Calculated properties

Calculations on MgZnO2 (Pmc21) with Ga on 3.12% of the Mg sites (6.6×10²⁰ cm⁻³) (ordered alloy, periodic array of neutral dopants, at the undoped r2SCAN lattice, no spin-orbit coupling) with TASK on r2SCAN geometries (remark: not checked against measurements) yield a ratio of free-electron concentration to dopant concentration of 1.
Calculations on a Zr atom (bonded to 4 N, and to O of the surface) of intact adsorbed Zr(NEtMe)4 on dried amorphous SiO₂ surface with strained, exposed Si and a free OH density of 1.4 nm⁻² (coverage 0.69 per nm²) with PBEsol ΔSCF on r2SCAN+rVV10 geometries (remark: not checked against measurements; one small patch, and a learned potential made the glass; the surface is metastable, as it has a lower form; at best metastable, as a reacted form is lower; less sure for a transition metal in a compound) yield a core-level Zr 3d5/2 binding-energy shift (relative to Zr bonded to 4 N in gaseous Zr(NEtMe)4) of 0.97 eV.
Calculations on a bilayer of GaSe-type GaInSe2 (Se-In-Ga-Se from the bottom) on SnSe2 in AbC CaaC stacking (sites lettered from the bottom, anions in capitals, strained to a common lattice) with optB86b-vdW (remark: not checked against measurements; sensitive to the choice of valence shells) yield an energy relative to AbC AbbA stacking of 88.58 meV per unit cell and an interlayer spacing d (between the facing atomic planes) of 3.754 angstrom.
With DD-RSH-CAM, we obtain for Gd on the Mo site (Gd_Mo) in 2H-MoTe₂ (remark: this method missed its lab check) a max. stable charge state q of 0.00 e.
With ωB97M-V/SMD//B3LYP-D4 with no outer waters, we obtain for the aqueous conversion of [Hf(C4H2O4)(OH)2(H2O)5] (dodecahedral, singlet, ligand bound by 1 carboxyl O) to [Hf(C4H2O4)(OH)2(H2O)2] (octahedral, singlet, ligand bound by 2 carboxyl O) (balanced by liquid water; ligand, in any protonation state: maleate) (remark: not checked against measurements) a standard ΔG at 25 °C of -34.8 kJ/mol.
Calculations on a pair made of Zr on the Al site and Zr on the Al site (Zr_Al–Zr_Al) in AlN (charge +1, spin 1/2, about Cs symmetry, nucleus: Al with 4 N at 1.86 to 1.90 Å, 3.15 Å from the atom with the most spin, mean of 2 alike) with HSE06 yield a ²⁷Al nuclear quadrupole coupling constant (NQCC) of -3.88 MHz, an EFG asymmetry parameter η of 0.19, a local spin population from Voronoi analysis of 0.004 electrons, an atomic s spin population ρs (PAW sphere) of 0.002 electrons, a local p-channel spin population (PAW-sphere projection) of 0.001 electrons and a d-projected spin magnetization within the atom's PAW sphere of 0.001 electrons.
With r2SCAN, we obtain for a pair made of Al on the Hf site and Ga on the Hf site (Al_Hf–Ga_Hf) in ordered Hf₀.₅Zr₀.₅O₂ [Pc, #7] (polar orthorhombic phase, Hf and Zr in alternate (001) planes, charge -2, atom: Ga with 6 O at 1.94 to 2.28 Å, part of the defect) a Ga Bader charge q (ground state) of 1.97 e.
Calculations on a free-standing (111) film of 5 cation layers cut from cubic (Fm-3m) HfO2 (with 1 HF taken up on each face per 44 Å² cell) with one-shot HSE06 on r2SCAN+rVV10 orbitals and geometries (remark: not checked against measurements; the film left that phase as it relaxed, and what it became depends on the search; sensitive to the arrangement of H; the k-mesh can miss a band edge) yield an IP (average of both sides) of 8.41 eV, an average electron affinity (EA) of the top and bottom surfaces of 2.29 eV and a calculated VBM–CBM gap (counting any surface states) of 6.1 eV.
Calculations on a pair made of N on the O site and a H interstitial (N_O–Hᵢ) in MgO (charge -1, spin 1/2, about Cs symmetry, nucleus: Mg with 1 H at 1.87 Å and 6 O at 2.07 to 2.19 Å, 1.87 Å from the atom with the most spin) with r2SCAN on HSE06 geometries (remark: this charge is never the stable one; the isotropic part lacks core polarization) yield an A_iso(²⁵Mg) of 1.70 MHz and a b(²⁵Mg) = (A∥ − a)/2 of -0.69 MHz.
Calculations on an intermediate in the gas-phase exchange of ligands between CrO₂Cl₂ and AlH(CH₃)₂ to give CrH(O)₂Cl and Al(CH₃)₂Cl (singlet, with both the old and the new bonds) with PW6B95-D3(BJ)//ωB97X-D3(BJ) (remark: not checked against measurements) yield a H − H(separated reactants) at 298 K of -104.9 kJ/mol.
Calculations on Si on the Be site (Si_Be) in wurtzite BeO [P6₃mc, #186] (charge +2) with PBEsol (partly with r2SCAN force constants) + T-matrix (remark: not checked against measurements; the defect's scattering is probably a little low; a charged defect's resonance can depend on the cell's size; the force constants are rough) yield a minimum resonant phonon-scattering frequency, sharp or broad, from the phase shifts δ(ω) of 9.0 THz.
With ωB97M-V/SMD//B3LYP-D4, we obtain for hydrolytic cleavage of the silicon–germanium bond of the SiGe model compound Si(GeH₃)₂(OH)-GeH₃ facilitated by aqueous H₃PO₄ (3 further explicit waters, etchant at 1 mol/L, direct path with no adduct) (remark: this method missed its lab check; ωB97M-V's barriers for Ge and SiGe are far above those from measured etch rates) a gas-phase electronic contribution to the activation free energy at 25 °C of 27.1 kJ/mol, an implicit solvation contribution to the free energy barrier at 25 °C of 6.1 kJ/mol, a zero-point energy contribution to the Gibbs free energy of activation at 25 °C of 1.5 kJ/mol, a finite-temperature enthalpy correction to the Gibbs free energy barrier (without ZPVE) at 25 °C of -3.5 kJ/mol and an entropic barrier −TΔS‡ at 25 °C of 65.3 kJ/mol.
With r2SCAN+rVV10 with HSE06 band edges, we obtain for I on the Sb site (I_Sb) in GaSb (remark: an unsure finite-size correction; not converged with the cell's size; spin-orbit coupling matters here, and is left out; a charge may not be stable) a (2+/1+) double donor level above the valence band of 0.73 eV, a (2+/1+) double donor level below the conduction band of 0.15 eV, a (1+/0) donor level above the valence band of 0.74 eV and a (1+/0) donor level below the conduction band of 0.14 eV.
Calculations on substitutional boron on an tantalum site in a-Ta₅₀C₂₅N₂₅ (mean over sites) with RPBE on r2SCAN geometries (remark: not checked against measurements; a learned potential made the glass; some hops differ from the host atom's; only 1 site gave a value; sites were chosen for an easy hop of the host's atom) yield a binding energy with an adjacent tantalum vacancy, positive when binding is favorable of -0.45 eV and a ΔQ relative to Ta self-diffusion (ΔEm − Eb, vacancy mechanism, Eb > 0 for attraction) of 0.59 eV.
Calculations on a Ga atom (bonded to 5 O; 2.74 Å from the defect) at interstitial H (charge +1; as a hydroxyl; nearest metals In at 2.5 Å, In at 2.7 Å, Ga at 2.7 Å, In at 2.7 Å and In at 2.9 Å) in amorphous ternary oxide containing indium and gallium in a mole ratio of 2 to 1 with r2SCAN (remark: such values missed their lab check; a learned potential made the glass) yield a gallium-71 quadrupolar coupling C_Q of -11.4 MHz and an EFG asymmetry parameter η of 0.30.
With harmonic transition-state theory on rev-vdW-DF2, we obtain for the elementary step SiH₃Cl* → SiH₂Cl* + H* on CoSi₂(111) (Si termination) with CO pre-adsorbed at 3.6 per nm² (1.12 nm² cell) (remark: this method missed its lab check on clean surfaces' barriers; DFT didn't follow the whole path) a log10 kf(200 °C) in s⁻¹ of 3.6, a log10 kf(300 °C) in s⁻¹ of 5.1, a log10 kf(400 °C) in s⁻¹ of 6.1, a base-10 logarithm of the per-site reverse rate constant in s⁻¹ at 300 °C and unit coverages of 2.5 and a log10 of the reactive sticking coefficient at 300 °C, neglecting site blocking by the layer of -6.9.
With HSE06, we obtain for Mn on the La site (Mn_La) in A-type La₂O₃ (charge 0, spin 2, about C1 symmetry, nucleus: La with 7 O at 2.36 to 2.75 Å, 4.03 Å from the atom with the most spin, mean of 2 alike) a local spin population from Voronoi analysis of 0.003 electrons, a d-projected spin magnetization within the atom's PAW sphere of 0.002 electrons and a f-orbital spin population in the atom's PAW sphere of 0.001 electrons.
Calculations on the reaction Ti(NMe2)2* + 2 F* → Ti vacancy + TiF2(NMe2)2(g) at a top Ti atom (originally bonded to 4 O and 2 F) on fluorinated anatase TiO2(101), with 10.3 F per nm² (1.16 nm² cell) with RPBE//r2SCAN+rVV10 (remark: not checked against measurements; a state may be metastable) yield an energy change on desorption of the etch product of 0.14 eV.
Calculations on an O vacancy near the interface of a-HfO₂ on ML WSe₂ (2.0 Å into the amorphous HfO2 from interface 1, at a site bonded to 3 Hf) with r2SCAN+rVV10 (remark: one site in one model; the defect moves or rebonds away from this site; includes a wider rearrangement of the stack; a lower structure may be missing; the same calculation in HSE06 missed its lab check) yield an effective correlation energy U_eff at charge state +1 of -0.24 eV.
With r2SCAN, we obtain for a pair made of Cl on the C site and a N interstitial (Cl_C–Nᵢ) in 4H-SiC [P6₃mc, #186] (in its lowest form at each charge) (remark: not checked against measurements) a minimum principal component of the elastic dipole tensor for q = 0 (positive = expansive) of 10.6 eV, a median of the three elastic dipole tensor eigenvalues for the defect with charge 0 (positive when the crystal tends to expand) of 10.6 eV and an elastic dipole tensor, max. principal value (q = 0, > 0 for expansion) of 50.0 eV.
With PBEsol on HSE06 geometries, we obtain for C on Al's site next to La on Al's site in alpha-Al2O3 [R-3c] (charge -2, spin 1/2, about C1 symmetry, nucleus: O with 1 C at 1.41 Å, 2 Al at 1.87 to 1.91 Å and 1 La at 2.19 Å, 1.41 Å from the atom with the most spin) a ¹⁷O isotropic hyperfine coupling constant of -4.62 MHz, a uniaxial hyperfine constant b of the oxygen-17 nucleus (A∥ = a + 2b) of -9.59 MHz, an e²qQ/h for ¹⁷O of -6.93 MHz and a local spin population from Voronoi analysis of 0.060 electrons.
With HSE06, we obtain for a pair made of a substitutional Sb impurity and the vacancy (Sb_Si–V_Si) in Si (in its lowest form at each charge) (remark: the spin is unsure) a (0/1-) acceptor level above the valence band of 0.79 eV, a pressure derivative of the (0/-1) level position above the valence-band maximum of -21 meV/GPa and a pressure coefficient of the depth of the (0/-1) charge transition level below the conduction band edge of 4 meV/GPa.
Calculations on Zn on W's site in amorphous W36Si14N50 (mean over sites) with r2SCAN (remark: a learned potential made the glass) yield a Bader charge on the Zn atom of 0.72 e, a Bader atomic volume of Zn of 11.6 Å³, a magnetic moment per Zn atom of 0 μB and a dNN of Zn of 2.03 angstrom.
With HISS + transition-state theory with a kT/h prefactor, we obtain for a Si dangling bond (backed by three C) near the interface of SiO2 on the polar faces of 4H-SiC (0.8 Å into the 4H-SiC from interface 1, the Si face, (0001), of 4H-SiC against SiO2, total charge +1, reaction: Si-F → bare Si + F in a nearby bond) (remark: one path at one site in one model; the bonds that change differ from those named; an end point may not be fully relaxed; not checked against measurements) a decimal log of the backward reaction rate in 1/s at 125 °C of -13.0 and a decimal log of the backward reaction rate in 1/s at 400 °C of -2.2.